Formula, Space group, Case, Theory, Remark, Result
monoclinic Ge2STeSe2, "Cm, no. 8", -, BEEF-vdW, doubtful: it relaxed to a cell whose proportions differ from the given one's by over 8%, me* 0.77 m_e
NiSi2, Fm-3m, +2.25% shear strain between [110] and [001], DFT-LDA, without LO-TO splitting, highest phonon wavenumber at q = 0 (without LO–TO splitting) 344 cm⁻¹
orthorhombic Li2AuAs (lithium gold arsenide), "Cmcm, no. 63", -, GGA-PBEsol, -, Voigt–Reuss–Hill shear modulus 22.38 GPa; VRH-averaged elastic modulus E 57.41 GPa; VRH Poisson's ratio 0.283; isotropic aggregate VP 3.252 km/s; transverse acoustic velocity vT in polycrystalline form 1.790 km/s; ΘD (elastic) 231.1 K
tetragonal Ag2MgSiTe4, "I-4, no. 82", -, EV93, -, harmonic average of the effective mass of holes over crystal directions 0.398 m_e
Mg3PbSe4, I-42m, -, DFT-LDA, -, "orientationally averaged electronic relative permittivity εr,∞ 5.849; mean long-wavelength refractive index 2.418; Δn (ne − no) -0.072"
tetragonal Rh-Mg-In compound Rh3Mg2In, "P4/mmm, no. 123", -, DFT-LDA, doubtful: it includes the strain energy of another functional's geometry, formation energy -0.46 eV atom⁻¹
tetragonal Mg4CuSi (magnesium copper silicide), "I422, no. 97", -, DFT-LDA, -, volume per atom 17.7 Å3/atom
orthorhombic Na2Pd3O4 (sodium palladium oxide), "Immm, no. 71", "uniaxial ε_[001] = +2%, ε⊥ = 0", MACE-MPA-0 (machine-learned potential), -, strain energy Es 2.208 meV per atom; applied uniaxial stress (σ > 0 for tension) 2.686 GPa
tetragonal NbTi3CN3, "P4/mmm, no. 123", same cell size and shape as Ti3HfCN3, r²SCAN, -, mean nearest-neighbour distance 2.167 Å; avg. NN distance at the Nb site (6 neighbors) 2.174 Å
CaIrCuSi2, I-4m2, -, HSE, -, calculated Eg 0.00 eV
triclinic ZnAgCuSiSTe3, "P1, no. 1", -, HSE, -, lattice parameter a 5.866 Å; length of lattice vector b 5.909 Å; lattice parameter c 7.237 Å; ρ 5.420 g/cm^3; mean nearest-neighbour distance 2.405 Å; shortest Ag–neighbor distance in the first coordination shell 2.526 Å
tetragonal Al6PAs5, "P-4m2, no. 115", -, DFT-LDA, doubtful: it includes the strain energy of another functional's geometry, formation energy -0.49 eV atom⁻¹
tetragonal Al6GaBN8, "P-4m2, no. 115", ε_biax = -1% in the (001) plane, r²SCAN, -, "lowest optical-branch frequency at the BZ center (negative for an imaginary mode) 195.0 cm⁻¹; mean phonon thermal conductivity κph at a temperature of 300 K 70.49 W m⁻¹ K⁻¹; κL perpendicular to c at 300 K 70.65 W m⁻¹ K⁻¹; lattice thermal conductivity in the c direction at 300 K 70.17 W m⁻¹ K⁻¹; mean phonon thermal conductivity κph at 300 K, excluding phonon-isotope scattering 72.55 W m⁻¹ K⁻¹"
tetragonal CuZn2GaTe4 (copper zinc gallium telluride), "I-42m, no. 121", -, r²SCAN, -, lowest optical-branch frequency at the BZ center (negative for an imaginary mode) 58.40 cm⁻¹
orthorhombic MgCdZnS3 (magnesium cadmium zinc sulfide), "Imm2, no. 44", -, rev-vdW-DF2, -, harmonic average of the effective mass of holes over crystal directions 0.473 m_e
rhombohedral Mg5Sn3Se8 (magnesium tin selenide), "R-3m, no. 166", -, r2SCAN+rVV10, -, harmonic average of the effective mass of holes over crystal directions 0.550 m_e